rhombohedral Mg2NCl (R-3m), +3% shear, axes [11-20] and [1-100]
functional: PBEsol
average nearest-neighbor distance: 2.270 Å
distance from magnesium to the closest atom in its first coordination shell: 2.123 Å
maximum first-shell bond length around magnesium: 2.170 Å

Ga4Se3S (P3m1)
functional: PBE+D3(BJ)
average nearest-neighbor distance: 2.436 Å
cell length a: 3.728 Å
average distance from the Ga site to its 4 nearest neighbors: 2.444 Å

trigonal ordered W0.5Mo0.5N (P-3m1), lattice fixed to that of TaMoN2
functional: PBE
average nearest-neighbor distance: 2.205 Å
average distance from the W site to its 6 nearest neighbors: 2.201 Å

ordered PtS0.5Se1.5, 2D slab, biaxial in-plane strain ε = +2%
functional: PBEsol
average nearest-neighbor distance: 2.457 Å
height difference Δz between the highest and lowest atoms: 2.586 Å
distance from sulfur to the closest atom in its first coordination shell: 2.403 Å
maximum first-shell bond length around sulfur: 2.421 Å

BiTe (Fm-3m), +1.5% biaxial strain in the (110) plane, other dimensions held
functional: PBE
average nearest-neighbor distance: 3.277 Å
distance from bismuth to the closest atom in its first coordination shell: 3.277 Å
maximum first-shell bond length around bismuth: 3.301 Å

orthorhombic VWO5 (Amm2), lattice fixed to that of IrWO5
functional: PBEsol
average nearest-neighbor distance: 1.899 Å
average distance from the V site to its 6 nearest neighbors: 1.967 Å

B1 NaH, ε = +2.4% along [001], all other strain components zero
functional: PBEsol
average nearest-neighbor distance: 2.396 Å
distance from sodium to the closest atom in its first coordination shell: 2.396 Å
maximum first-shell bond length around sodium: 2.453 Å

SnSeTe, 2D slab, lattice fixed to that of MoSeTe
functional: PBEsol
average nearest-neighbor distance: 2.966 Å
height difference Δz between the highest and lowest atoms: 5.005 Å
average distance from the Sn site to its 6 nearest neighbors: 3.068 Å

cubic NiSi2 (Fm-3m), +1.5% (001) biaxial strain, out-of-plane dimension fixed
functional: PBE
average nearest-neighbor distance: 2.381 Å
distance from silicon to the closest atom in its first coordination shell: 2.381 Å
maximum first-shell bond length around silicon: 2.381 Å

trigonal Al3NPAs (P3m1), -2.4% (0001) biaxial strain, out-of-plane dimension fixed
functional: PBEsol
average nearest-neighbor distance: 2.121 Å
distance from phosphorus to the closest atom in its first coordination shell: 2.261 Å
maximum first-shell bond length around phosphorus: 2.325 Å

trigonal Mg3Bi2 (P-3m1), lattice fixed to that of Mg3Sb2
functional: PBEsol
average nearest-neighbor distance: 2.899 Å
average distance from the Bi site to its 7 nearest neighbors: 2.957 Å

HfTi3Si3Ge (Pm), +1.6% biaxial strain in the (010) plane, other dimensions held
functional: PBEsol
average nearest-neighbor distance: 2.541 Å
distance from hafnium to the closest atom in its first coordination shell: 2.636 Å
maximum first-shell bond length around hafnium: 2.958 Å

Be3CdS3Se (R3m), on the lattice of Be3ZnS3Se
functional: PBEsol
average nearest-neighbor distance: 2.114 Å
average distance from the Cd site to its 4 nearest neighbors: 2.470 Å

PdPtSi (P-62m), on the lattice of PdNiSi
functional: LDA
average nearest-neighbor distance: 2.310 Å
average distance from the Pt site to its 4 nearest neighbors: 2.294 Å

tetragonal VFeN2 (P-4m2), ε = -3% along [100], all other strain components zero
functional: PBEsol
average nearest-neighbor distance: 1.825 Å
distance from nitrogen to the closest atom in its first coordination shell: 1.811 Å
maximum first-shell bond length around nitrogen: 1.861 Å

Al2GeSiO7 (Cm), -2.25% biaxial strain in the (001) plane, other dimensions held
functional: PBEsol
average nearest-neighbor distance: 1.694 Å
distance from silicon to the closest atom in its first coordination shell: 1.584 Å
maximum first-shell bond length around silicon: 1.678 Å